DFT results

According to r²SCAN, Sr$_{8}$Ag$_{2}$Zn (Cm) has a ρλ product along the least favorable axis of 64.5 ×10⁻¹⁶ Ω m² and a current spin polarisation P of -14 %.
At the r2SCAN+rVV10 level, C$_{17}$H$_{13}$F$_{4}$NO (P-1) shows an effective mass of electrons of 22.00 mₑ.
According to r²SCAN, ZrRuIr2 (P4/mmm) has a position of the reflectivity dip of 480 nm and a dip reflectance of 49 %.
According to r²SCAN, langasite-type Ba$_{3}$Ga$_{2}$Ge$_{4}$O$_{14}$ has an energy above hull (E$_{hull}$) of 14 meV/atom, a cohesion energy of 5.24 eV per atom and a ρ of 5.50 g cm⁻³.
At the r2SCAN+rVV10 level, Li$_{2}$SnGeCl$_{6}$ (R3) shows a hole effective mass m$_{h}$* in the (001) plane of 13 mₑ and a hole mass parallel to the c-axis of 5.1 mₑ.
At the r²SCAN level, Sc2HfNiIr2Al3 (Amm2) shows a ρλ product along the least favorable axis of 31.8 ×10⁻¹⁶ Ω m².
According to r²SCAN, La3Pt7Ga4 (C2/m) has an optical reflectivity R at 450 nm of 51 %, an optical reflectivity R at 550 nm of 51 %, an optical reflectivity R at 633 nm of 51 % and an optical reflectivity R at 650 nm of 51 %.
According to r²SCAN, HfTa$_{2}$Nb$_{2}$ (R-3m) has a Fermi-level DOS including spin-orbit effects of 1.36 per eV per atom and a cohesive energy including spin-orbit coupling of 6.71 eV per atom.